Within rev-vdW-DF2, subsurface F_i in Mo3Si(110) (Si termination) (least strongly bound atom of the F adlayer (10.3 nm⁻², 7 per cell), lowest-energy site at a depth of 2.15 to 4.3 Å, other adatoms remaining on the surface) is found to have a F vibrational frequency (lowest of three modes, frozen lattice) of 329 cm⁻¹, a middle of the three vibrational frequencies of F (host atoms fixed) of 419 cm⁻¹ and a F vib. freq. (fixed host, max. of 3 modes) of 460 cm⁻¹.

the saddle-point configuration for an inward F hop at the Si-terminated ZrSi2(021) surface (axes c < a < b, 1.6 F atoms/nm², between its most stable site up to 2.58 Å deep and that 2.58 to 5.16 Å deep) was studied in rev-vdW-DF2 (remark: the saddle leads to a state with a displaced host atom), where its wavenumber ν̃ of the lower of two localised F modes across the path in a static lattice equals 193 cm⁻¹ and its upper transverse-mode frequency of fluorine in the rigid-lattice approximation equals 509 cm⁻¹.